Calculated properties

When Ni6VO8 (space group Fm-3m) is calculated with r2SCAN+U, the magnetization M is 0.07 μB/atom. We ran r2SCAN+rVV10 on CsRbK2HfO4 (space group Ima2) and found that its magnetization M is 0.00 μB/atom. We ran r2SCAN on Sc2Hf3P6 (space group C2/m) and found that its magnetization M is 0.00 μB/atom. We ran HSE06+D3 on Au3Sb4P8IF48 (space group P-1) and found that its magnetization M is 0.00 μB/atom. When AgCuZnSiS4 (space group Pc) is calculated with HSE06, the magnetization M is 0.00 μB/atom. We ran r2SCAN on CsHf10CoZn3Bi4 (space group P4mm) and found that its magnetization M is 0.00 μB/atom. We ran r2SCAN on Ru2AlGe2 (space group I4/mmm) and found that its magnetization M is 0.20 μB/atom. We ran HSE06 on cubic hafnium pyrovanadate (space group Pa-3) and found that its magnetization M is 0.00 μB/atom. We ran r2SCAN on LiNi2Ge2 (space group P-3m1) and found that its magnetization M is 0.00 μB/atom. When Sc2TiO5 (space group P21/c) is calculated with HSE06, the magnetization M is 0.00 μB/atom. We ran r2SCAN on Tc3C2 (space group P63/mmc) and found that its magnetization M is 0.00 μB/atom. When Sn4O7(NO3)2 (space group P21) is calculated with rev-vdW-DF2, the magnetization M is 0.00 μB/atom. When Sr4TiO6 (space group R-3c) is calculated with r2SCAN, the magnetization M is 0.00 μB/atom. We ran r2SCAN+rVV10 on SbAs3O6 (space group P212121) and found that its magnetization M is 0.00 μB/atom. When Mg14SnTe16 (space group Imm2) is calculated with r2SCAN+rVV10, the magnetization M is 0.00 μB/atom. When YZrRh2 (space group Fm-3m) is calculated with r2SCAN, the magnetization M is 0.00 μB/atom.